Calculated properties

crystal  space group  functional  weighted surface energy of the Wulff shape [J/m^2]  percentage of total facet area from the dominant form in the equilibrium morphology [%]  flatness of the Wulff construction  particle elongation (Gibbs–Wulff construction)  sphericity of the Wulff shape  E_form (5 nm NP) [eV/atom]
Hf3N4  R-3m  r²SCAN+rVV10  1.60  31  1.52  1  0.90  -1.712